Simulation summary

We ran PBEsol on ZrSn$_2$O$_6$ (P$\bar{3}$1m) and found that its static dielectric constant κ is 19.

When InGaAl3P5 (Imm2) (-0.5% biaxial strain in the (001) plane) is calculated with r²SCAN, the static dielectric constant κ is 10.

When MgAg$_2$SiS$_4$ (I$\bar{4}$2m) (external pressure of 1 GPa) is calculated with PBEsol, the static dielectric constant κ is 8.

We ran r²SCAN+D3(BJ)-ATM on Mg$_2$Si$_2$GeO$_8$ (C2) and found that its static dielectric constant κ is 9.

When Mg2Sc3AlO8 (R-3m) is calculated with r²SCAN, the static dielectric constant κ is 12.

We ran PBEsol on Zn4S2SeTe (P-4m2) (remark: doubtful) and found that its static dielectric constant κ is 10.

When K2HfWO6 (Fm-3m) is calculated with PBEsol, the static dielectric constant κ is 67.

When BiMoN3 (Pmc21) is calculated with PBEsol (remark: doubtful), the static dielectric constant κ is 62.

When Cs$_4$TlCl$_5$ (I4) (+1.2% axial strain in the [100] direction) is calculated with PBEsol, the static dielectric constant κ is 9.

When lithium oxide (Fm$\bar{3}$m) (+4.5% axial strain in the [001] direction) is calculated with PBEsol, the static dielectric constant κ is 8. Measurements on unstrained Li2O (Fm-3m) find a static permittivity of 8.8 (polycrystal, 298 K).

We ran r²SCAN on LiCd$_2$GaS$_4$ (I$\bar{4}$2m) (at the lattice parameters of LiZn$_2$GaS$_4$) and found that its static dielectric constant κ is 8.

When chalcopyrite ZnSiAs2 (I-42d) is calculated with PBEsol (remark: doubtful), the static dielectric constant κ is 15.

We ran r²SCAN on FrAgCu$_2$Se$_2$ (C2/m) (biaxially strained by -2% in the (010) plane) and found that its static dielectric constant κ is 6.

When ZnCdTe$_2$ (Pmn2$_1$) is calculated with r²SCAN, the static dielectric constant κ is 11.

We ran PBEsol on strontium peroxide (Cmcm) (+0.75% axial strain in the [001] direction) and found that its static dielectric constant κ is 7.

We ran r²SCAN on CsRbTe2 (Pmc21) and found that its static dielectric constant κ is 8.

We ran r²SCAN+D3(BJ)-ATM on β-lutetium pyrosilicate and found that its static dielectric constant κ is 8.

When ilmenite-type zinc metatitanate (R$\bar{3}$) (+2.25% axial strain in the [0001] direction) is calculated with r²SCAN, the static dielectric constant κ is 25. Experiment gives unstrained ZnTiO3 (R-3) a static permittivity of 19 (microwave dielectric resonator).

We ran PBEsol on Li2CaSe2 (P-3m1) and found that its static dielectric constant κ is 10.

When CaZnGa$_4$O$_8$ (F$\bar{4}$3m) is calculated with PBEsol, the static dielectric constant κ is 12.

We ran r²SCAN on Mg$_2$AlBiO$_6$ (R3) and found that its static dielectric constant κ is 11.

We ran r²SCAN on barium aluminum niobate (Fm$\bar{3}$m) (-2.4% axial strain in the [111] direction) and found that its static dielectric constant κ is 25.

When NaZnSeH (R$\bar{3}$m) (biaxially strained by +0.75% in the (11$\bar{2}$0) plane) is calculated with PBEsol, the static dielectric constant κ is 11.

When Cu2ZnSiS4 (Pc) (+1% uniaxial strain along [100]) is calculated with PBEsol, the static dielectric constant κ is 10.